{"compound": "SiO2(0001) (α-quartz, 9.7 geminal SiOH/nm²)", "system": "etch step (*O)SiF3 + COF2(g) → *OCOF + SiF4(g) (COF2 breaking the last Si-O back bond; once the site has reacted with 1 HF), periodic slab with a lateral area of 1.44 nm²", "method": "r2SCAN+rVV10", "length of the new O-C bond in the product [Å]": 1.30}